Crystal & Symmetry & System & Theory & Result \\
\hline
Al3S4 & Fd-3m & +1.12% shear strain between [001] and [110] & PBE & density of states N(E) averaged over approximately E_F ± 0.4 eV 0.235 states/eV per atom \\
hexagonal delafossite ScCuO₂ & - & +2.4% biaxial strain parallel to (101̄0) & rigid-ion Morse (force field) & lowest q = 0 optical phonon frequency ν_opt (minus sign if imaginary) 31.41 cm⁻¹ \\